First-principles data

formula & space group & functional & remark & ΔE_mix vs. P4/mmm Fe2CoNi and P4/mmm Al2CoNi [meV atom⁻¹] \\
\hline
tetragonal AlFe3Co2Ni2 & #107 & revPBE & doubtful: it includes the strain energy of another functional's geometry & -16.45 \\